DFT results

compound & system & functional & remark & result \\
\hline
GaN(0001) covered with ¾ Cl per top-layer Ga & one impact of a neutral 35 eV Ar atom, normal incidence, b(Cl) = 1.42 Å and b(Ga) = 0.16 Å, with Cl 1.8 Å above and Ga 0.1 Å below the top, T_s = 0 K & r2SCAN molecular dynamics & one trajectory, not a mean & greatest depth of the Ar (below the host's highest atom, negative above it) -0.86 Å; closest approach of the projectile to any Cl atom 1.83 Å; closest approach of the projectile to any Ga atom 1.65 Å; closest approach of the projectile to any N atom 1.93 Å \\
Si-CH3-capped amorphous SiO2 with 4.1 groups per nm² & one impact of a neutral 25 eV Ar atom, along the surface normal, aimed 0.1 Å off the midpoint of the widest opening between the top atoms, line of flight 1.83 Å from O 1.7 Å down and 1.53 Å from O 2.5 Å down from the top, substrate at 0 K & RPBE molecular dynamics & not checked against measurements; one trajectory, not a mean; a learned potential made the glass & greatest depth of the Ar (below the host's highest atom, negative above it) 3.07 Å; greatest recoil energy of any of the slab's atoms 4.10 eV \\
pristine molybdenum (110) surface & one impact of a neutral 50 eV Ar atom, 75° off-normal incidence, aimed along a line 1.83 Å from one top-layer Mo atom and 1.43 Å from another, substrate temperature 0 K & r2SCAN molecular dynamics & one trajectory, not a mean & greatest depth of the Ar (below the host's highest atom, negative above it) -1.73 Å; closest approach of the projectile to any Mo atom 1.98 Å; greatest recoil energy of any of the slab's Mo atoms 0.58 eV \\